Q: What does r2SCAN ΔSCF on HSE06 geometries give for a Si atom (bonded to 1 F at 1.60 Å, 1 O at 1.64 Å and 2 Si at 2.35 Å; bonded to the added F; 0.5 Å into the Si from the Si/SiO2 interface at the channel's lower face) at a Si dangling bond (backed by two Si and one O) with added F (charge 0; 0.2 Å into the amorphous SiO2 from the Si/SiO2 interface at the channel's lower face) in a stack of HfO<sub>2</sub>/N-incorporated SiO<sub>2</sub> on (001) silicon (remark: atoms' shifts narrowly missed their lab check; one small model of the interface; the frozen core made Si's shifts 12% too large in test molecules)?
A: The core-level Si 2p binding-energy shift (relative to the mean line inside the Si without the defect) is 2.11 eV.

Task: estimate the HSE06 ΔSCF on r2SCAN geometries result for a Zn atom (neighbours O at 1.88, 1.94, 2.03 and 2.12 Å; nearest metal Ga at 2.81 Å; 2.55 Å from the defect) at an O vacancy (charge +2; the missing O was bonded to 1 Ga and 2 Zn; nearest metals Zn at 2.5 Å, Zn at 2.5 Å, Ga at 2.8 Å, Ga at 3.1 Å and Ga at 3.4 Å) in amorphous ternary oxide containing gallium and zinc in a mole ratio of 1 to 1 (remark: not checked against measurements; a learned potential made the glass; includes a lasting rearrangement of the glass; without the cell's charged background, about 0.2 eV higher per unit of positive charge).
Answer: core-level Zn 2p binding-energy shift (relative to its element's mean in the defect-free film) 0.44 eV

Task: estimate the RPBE//rev-vdW-DF2 result for H adatom on Ru(10-15) precovered with 8.9 CO per nm² (cell cross-section 1.35 nm^2) (remark: the same calculation in rev-vdW-DF2 missed its lab check on clean surfaces; the search may have missed a lower arrangement of the layer).
Answer: formation energy (against H2(g)) -0.22 eV and change in adsorption energy from the clean surface (positive if weaker) 0.31 eV

Q: What does r²SCAN give for Ca<sub>i</sub> migration in cubic Sc<sub>2</sub>O<sub>3</sub> (path: the lowest for long-range travel, charge +2) (remark: not checked against measurements)?
A: The lowest principal value of the saddle's elastic dipole less the ground state's orientation average (positive if it expands the crystal) is -4.4 eV, the middle principal value of the saddle's elastic dipole less the ground state's orientation average (positive if it expands the crystal) is 6.7 eV and the highest principal value of the saddle's elastic dipole less the ground state's orientation average (positive if it expands the crystal) is 16.7 eV.

Task: estimate the PBEsol ΔSCF on r2SCAN+rVV10 geometries result for a surface Hf atom (bonded to 3 O and 3 F, and to Cl of the adsorbate; 2.7 Å below the adsorbate-free surface's top heavy atom) beside intact adsorbed TaCl5 on amorphous HfO2 with 6.7 F per nm² (coverage 0.84 per nm²) (remark: its lab check passed, but had no case like this; one small patch, and a learned potential made the glass; the surface is metastable, as it has a lower form; its calibration, in a metal, may not carry over; less sure for a transition metal in a compound).
Answer: core-level Hf 4f7/2 binding energy (from the vacuum level of the adsorbate-free surface, calibrated to one measured line) 22.22 eV

Task: estimate the PBEsol on HSE06 geometries result for a substitutional Co impurity at the Hf site in ordered Hf<sub>0.5</sub>Zr<sub>0.5</sub>O<sub>2</sub> in No. 7 (polar orthorhombic phase, Hf and Zr in alternate (001) planes, charge -1, spin 2, about C1 symmetry, nucleus: Co with 6 O at 1.86 to 2.22 Å, part of the defect and with the most spin).
Answer: net spin on the atom (in its Voronoi cell) 2.925 electrons

Task: estimate the r2SCAN+rVV10 result for a single CuInP<sub>2</sub>S<sub>6</sub>-type layer of CuBiP<sub>2</sub>S<sub>6</sub> (relaxed from a polar starting point, upward polarization) (remark: not checked against measurements).
Answer: valence band maximum relative to the vacuum above (at 0.53 of the way from Γ to M) -6.059 eV and conduction band minimum relative to the vacuum above (at K) -3.722 eV

Q: What does RPBE//rev-vdW-DF2 give for CHCC(O)CHCHCC(ads) → CHCCCHCHCC(ads) + O(ads) on the Rh(100) surface?
A: The activation barrier from the adsorbed reactant is 1.34 eV.